DFT results

PBEsol run on HfV6P4 [No. 187], lattice fixed to that of HfCr6P4 finished: calculated band gap = 0.0 eV
HSE06 run on K2AgF3 [No. 164] finished: average electron effective mass = 0.71 m_e
rev-vdW-DF2 run on MnPdPtO6 [No. 162] (remark: not the ground state) finished: largest local magnetic moment (spin contribution) = 2.885 μB, ΔE vs. P312 order = 11.20 meV atom⁻¹
HSE06 run on Ni3CuAl2 [P3m1] finished: ΔEf = -0.2 eV/atom